Calculated properties

With hybrid DFT (HSE06), we obtain for the F–Ti complex (F_C–Ti_Si) in 4H-SiC (P63mc) (4H polytype, charge 0, spin 1/2, on the hexagonal site of Si and the quasi-cubic site of C, about Cs symmetry, nucleus: Si with 4 C at 1.88 to 1.90 Å, 5.21 Å from the atom with the most spin, mean of 2 alike) (remark: the isotropic part lacks core polarization) an isotropic HFCC of ²⁹Si of -17.4 MHz and a ²⁹Si anisotropic hyperfine parameter b (with A∥ = a + 2b) of -1.38 MHz.
Calculations on the Zn–Cr complex (Zn_Si–Cr_i) in Si-I (charge -1, spin 5/2, about C3v symmetry, nucleus: Si with 4 Si at 2.32 to 2.41 Å and 1 Cr at 2.51 Å, 2.51 Å from the atom with the most spin, mean of 3 alike) with r²SCAN on HSE06 geometries (remark: the isotropic part lacks core polarization) yield an isotropic HFCC of ²⁹Si of 8.90 MHz and a ²⁹Si anisotropic hyperfine parameter b (with A∥ = a + 2b) of 0.90 MHz.
Calculations on Si-site Cd (Cd_Si) in β-Si3N4 (P63/m) (charge -1, spin 1/2, about Cs symmetry, nucleus: Si with 4 N at 1.72 to 1.73 Å, 1.73 Å from the atom with the most spin, the lower in isotropic coupling's size of 2 such) with hybrid DFT (HSE06) (remark: the isotropic part lacks core polarization) yield an isotropic HFCC of ²⁹Si of 28.0 MHz and a ²⁹Si anisotropic hyperfine parameter b (with A∥ = a + 2b) of 0.51 MHz.